Within harmonic phonons in HSE06 (as a correction to r2SCAN's), ceria (CeO2) (Fm-3m) is found to have a HSE06 mean phonon frequency ⟨ω⟩ of 306 cm⁻¹, a vibrational zero-point energy (ZPE) with the HSE06 hybrid functional of 57.0 meV/atom, a minimum HSE06 phonon frequency at q-points that double the primitive cell (imaginary shown as negative) of 115.2 cm⁻¹ and a maximum phonon frequency (HSE06) of 611 cm⁻¹.

LiMgFeO3 (Imm2) was studied in harmonic phonons in HSE06 (as a correction to r2SCAN's, with PBEsol+U's Born charges), where its HSE06 mean phonon frequency ⟨ω⟩ equals 376 cm⁻¹, its vibrational zero-point energy (ZPE) with the HSE06 hybrid functional equals 69.9 meV/atom, its wavenumber of the softest cell-doubling phonon with the HSE06 hybrid functional (negative when imaginary) equals 103 cm⁻¹, its maximum phonon frequency (HSE06) equals 669 cm⁻¹, its one-dimensional root-mean-square displacement of magnesium at 0 K (HSE06) equals 0.0475 Å and its average force constant of magnesium (HSE06) equals 191.8 N/m.

Within harmonic phonons in HSE06 (as a correction to r2SCAN's), LuAl(BO3)2 (R-3) is found to have a HSE06 mean phonon frequency ⟨ω⟩ of 562 cm⁻¹, a vibrational zero-point energy (ZPE) with the HSE06 hybrid functional of 104.6 meV/atom, a wavenumber of the softest cell-doubling phonon with the HSE06 hybrid functional (negative when imaginary) of 77 cm⁻¹ and an upper limit of the HSE06 phonon spectrum of 1430 cm⁻¹.

Within harmonic phonons in HSE06 (as a correction to r2SCAN's, with PBEsol+U's Born charges), La3FeO6 (Cmc21) is found to have a HSE06 mean phonon frequency ⟨ω⟩ of 288 cm⁻¹, a vibrational zero-point energy (ZPE) with the HSE06 hybrid functional of 53.6 meV/atom, a wavenumber of the softest cell-doubling phonon with the HSE06 hybrid functional (negative when imaginary) of 42 cm⁻¹, a maximum phonon frequency (HSE06) of 656 cm⁻¹, a one-dimensional root-mean-square displacement of oxygen at 0 K (HSE06) of 0.0595 Å and an average force constant of oxygen (HSE06) of 145 N/m.

FeVMoO7 (P-1) was studied in harmonic phonons in HSE06 (as a correction to r2SCAN's, with PBEsol+U's Born charges), where its HSE06 mean phonon frequency ⟨ω⟩ equals 401 cm⁻¹, its vibrational zero-point energy (ZPE) with the HSE06 hybrid functional equals 74.6 meV/atom, its wavenumber of the softest cell-doubling phonon with the HSE06 hybrid functional (negative when imaginary) equals 37 cm⁻¹, its maximum phonon frequency (HSE06) equals 1073 cm⁻¹, its one-dimensional root-mean-square displacement of vanadium at 0 K (HSE06) equals 0.0381 Å and its average force constant of vanadium (HSE06) equals 797 N/m.

Ba2La2ZnW2O12 (R-3) was studied in harmonic phonons in HSE06 (as a correction to r2SCAN's), where its HSE06 mean phonon frequency ⟨ω⟩ equals 313 cm⁻¹, its vibrational zero-point energy (ZPE) with the HSE06 hybrid functional equals 58.3 meV/atom, its wavenumber of the softest cell-doubling phonon with the HSE06 hybrid functional (negative when imaginary) equals 38 cm⁻¹, its maximum phonon frequency (HSE06) equals 862 cm⁻¹ and its one-dimensional root-mean-square displacement of tungsten at 0 K (HSE06) equals 0.02733 Å.

ScAlO3 perovskite (Pnma) was studied in harmonic phonons in HSE06 (as a correction to r2SCAN's), where its HSE06 mean phonon frequency ⟨ω⟩ equals 436.5 cm⁻¹, its vibrational zero-point energy (ZPE) with the HSE06 hybrid functional equals 81.2 meV/atom, its wavenumber of the softest cell-doubling phonon with the HSE06 hybrid functional (negative when imaginary) equals 119 cm⁻¹ and its upper limit of the HSE06 phonon spectrum equals 813 cm⁻¹.

Li2CdGeS4 (Pmn21) was studied in harmonic phonons in HSE06 (as a correction to r2SCAN's), where its HSE06 mean phonon frequency ⟨ω⟩ equals 244 cm⁻¹, its vibrational zero-point energy (ZPE) with the HSE06 hybrid functional equals 45.3 meV/atom, its wavenumber of the softest cell-doubling phonon with the HSE06 hybrid functional (negative when imaginary) equals 35 cm⁻¹, its maximum phonon frequency (HSE06) equals 440 cm⁻¹, its one-dimensional root-mean-square displacement of germanium at 0 K (HSE06) equals 0.042 Å and its average force constant of germanium (HSE06) equals 280 N/m.

MnGa4O8 (C2/m) was studied in harmonic phonons in HSE06 (as a correction to r2SCAN's, with PBEsol+U's Born charges), where its HSE06 mean phonon frequency ⟨ω⟩ equals 408 cm⁻¹, its vibrational zero-point energy (ZPE) with the HSE06 hybrid functional equals 75.8 meV/atom, its wavenumber of the softest cell-doubling phonon with the HSE06 hybrid functional (negative when imaginary) equals 64 cm⁻¹, its maximum phonon frequency (HSE06) equals 826 cm⁻¹, its one-dimensional root-mean-square displacement of gallium at 0 K (HSE06) equals 0.0356 Å and its average force constant of gallium (HSE06) equals 330.2 N/m.

Within harmonic phonons in HSE06 (as a correction to r2SCAN's, with PBEsol+U's Born charges), Mn4Ta2O9 (P-3c1) is found to have a HSE06 mean phonon frequency ⟨ω⟩ of 332 cm⁻¹, a vibrational zero-point energy (ZPE) with the HSE06 hybrid functional of 61.8 meV/atom, a wavenumber of the softest cell-doubling phonon with the HSE06 hybrid functional (negative when imaginary) of 30 cm⁻¹, a maximum phonon frequency (HSE06) of 799 cm⁻¹, a one-dimensional root-mean-square displacement of oxygen at 0 K (HSE06) of 0.0555 Å and an average force constant of oxygen (HSE06) of 206 N/m.

Within harmonic phonons in HSE06 (as a correction to r2SCAN's), antifluorite K2O (Fm-3m) is found to have a HSE06 mean phonon frequency ⟨ω⟩ of 162 cm⁻¹, a vibrational zero-point energy (ZPE) with the HSE06 hybrid functional of 30.1 meV/atom, a minimum HSE06 phonon frequency at q-points that double the primitive cell (imaginary shown as negative) of 50.5 cm⁻¹ and a maximum phonon frequency (HSE06) of 346 cm⁻¹.

Within harmonic phonons in HSE06 (as a correction to r2SCAN's), PbTi(BO3)2 (R-3) is found to have a HSE06 mean phonon frequency ⟨ω⟩ of 507 cm⁻¹, a vibrational zero-point energy (ZPE) with the HSE06 hybrid functional of 94.2 meV/atom, a wavenumber of the softest cell-doubling phonon with the HSE06 hybrid functional (negative when imaginary) of 38 cm⁻¹ and an upper limit of the HSE06 phonon spectrum of 1395 cm⁻¹.

calcite-type AlBO3 was studied in harmonic phonons in HSE06 (as a correction to r2SCAN's), where its HSE06 mean phonon frequency ⟨ω⟩ equals 618.5 cm⁻¹, its vibrational zero-point energy (ZPE) with the HSE06 hybrid functional equals 115.0 meV/atom, its wavenumber of the softest cell-doubling phonon with the HSE06 hybrid functional (negative when imaginary) equals 198 cm⁻¹ and its upper limit of the HSE06 phonon spectrum equals 1470 cm⁻¹.

Sr6CdHf(BO3)6 (R-3) was studied in harmonic phonons in HSE06 (as a correction to r2SCAN's), where its HSE06 mean phonon frequency ⟨ω⟩ equals 463 cm⁻¹, its vibrational zero-point energy (ZPE) with the HSE06 hybrid functional equals 86.2 meV/atom, its wavenumber of the softest cell-doubling phonon with the HSE06 hybrid functional (negative when imaginary) equals 53 cm⁻¹, its maximum phonon frequency (HSE06) equals 1395 cm⁻¹, its one-dimensional root-mean-square displacement of strontium at 0 K (HSE06) equals 0.0428 Å and its average force constant of strontium (HSE06) equals 105.4 N/m.

Within harmonic phonons in HSE06 (as a correction to r2SCAN's), sulvanite-type Cu3TaTe4 is found to have a HSE06 mean phonon frequency ⟨ω⟩ of 126 cm⁻¹, a vibrational zero-point energy (ZPE) with the HSE06 hybrid functional of 23.5 meV/atom, a wavenumber of the softest cell-doubling phonon with the HSE06 hybrid functional (negative when imaginary) of 31 cm⁻¹, a maximum phonon frequency (HSE06) of 230 cm⁻¹, a one-dimensional root-mean-square displacement of tellurium at 0 K (HSE06) of 0.0394 Å and an average force constant of tellurium (HSE06) of 135 N/m.

Within harmonic phonons in HSE06 (as a correction to r2SCAN's), dolomite-type SrSn(BO3)2 (R-3) is found to have a HSE06 mean phonon frequency ⟨ω⟩ of 522 cm⁻¹, a vibrational zero-point energy (ZPE) with the HSE06 hybrid functional of 97.1 meV/atom, a wavenumber of the softest cell-doubling phonon with the HSE06 hybrid functional (negative when imaginary) of 62 cm⁻¹ and an upper limit of the HSE06 phonon spectrum of 1410 cm⁻¹.

Within harmonic phonons in HSE06 (with PBEsol+U's Born charges), Mg3Fe2O7 (Cmc21) is found to have a HSE06 mean phonon frequency ⟨ω⟩ of 382 cm⁻¹, a vibrational zero-point energy (ZPE) with the HSE06 hybrid functional of 71.0 meV/atom, a wavenumber of the softest cell-doubling phonon with the HSE06 hybrid functional (negative when imaginary) of 69 cm⁻¹, a maximum phonon frequency (HSE06) of 756 cm⁻¹, a one-dimensional root-mean-square displacement of magnesium at 0 K (HSE06) of 0.053 Å and an average force constant of magnesium (HSE06) of 146.7 N/m.

Within harmonic phonons in HSE06 (as a correction to r2SCAN's), SrCu2O2 (I41/amd) is found to have a HSE06 mean phonon frequency ⟨ω⟩ of 248 cm⁻¹, a vibrational zero-point energy (ZPE) with the HSE06 hybrid functional of 46.1 meV/atom, a minimum HSE06 phonon frequency at q-points that double the primitive cell (imaginary shown as negative) of 54.9 cm⁻¹ and a maximum phonon frequency (HSE06) of 645 cm⁻¹.